Crystal	Symmetry	Theory	Specific surface energy [J/m^2]
Th2CN(001) surface	I41/amd	DFT-PBE	0.92